Simulation summary

## MgS4Se2Zn5 [P3m1], pressure: 1 GPa
BLYP results
orientationally averaged effective hole mass (harmonic average): 0.426 mₑ

## perovskite potassium trifluorozincate [Pm-3m], (110) plane strained biaxially by -1.2%
DFT-PBEsol results
remark: doubtful
orientationally averaged effective hole mass (harmonic average): 1.109 mₑ

## Ba2GaNbO6 [P4/mmm], uniaxial strain ε = -2.4% along [100]
DFT-HSE06 results
remark: doubtful
orientationally averaged effective hole mass (harmonic average): 1.431 mₑ

## Ca3Mg6Sb2NAs3 [P31m]
DFT-PBEsol results
orientationally averaged effective hole mass (harmonic average): 0.326 mₑ